First-principles data

At the PET-OMat-S (machine-learned potential) level, ordered YSc2In0.5Ga0.5N4 in Fmm2, No. 42 shows a compression modulus of 158 GPa. At the DFT-PBEsol level, YCuAs2 in P4/nmm shows a density of states within about 0.4 eV of the Fermi energy of 0.239 states/eV per atom.